Calculated properties

Formula; Case; Method; Remark; Result
monoclinic HfO2; N_i-Ti_Hf, charge +1, atom: Ti with 1 N at 2.01 Å and 7 O at 2.04 to 2.17 Å, part of the defect; PBEsol ΔSCF on r2SCAN geometries; such values missed their lab check, which had only other elements; core-level Ti 2p binding-energy shift (relative to Ti on Hf's site at charge 0) -0.36 eV
amorphous SiO2 layer between (001)-oriented TiN electrodes with an additional 1.7 oxygen atoms per square nanometre; "Ti atom (bonded to 1 O at 1.84 Å and 5 N at 2.10 to 2.22 Å; bonded to the added O; in the electrode's outer plane) at interstitial O (1.8 Å into the amorphous SiO2 from the electrode's outer plane) in a stack"; r2SCAN ΔSCF; "atoms' shifts narrowly missed their lab check; one small model of the interface"; core-level Ti 2p binding-energy shift (relative to the same atom without the defect) 0.60 eV
amorphous Al2O3 layer between (001)-oriented TiN electrodes with an additional 5.2 oxygen atoms per square nanometre; "Ti atom (bonded to 5 N at 1.94 to 2.14 Å and 1 O at 2.17 Å; bonded to the added O; 2.2 Å into the electrode from the electrode's other outer plane) at O on N's site (4.3 Å into the electrode from the electrode's outer plane) in a stack"; LAK ΔSCF on r2SCAN geometries; "atoms' shifts narrowly missed their lab check; one small model of the interface; the stack has a lower, rebuilt form"; core-level Ti 2p binding-energy shift (relative to the same atom without the defect) 0.11 eV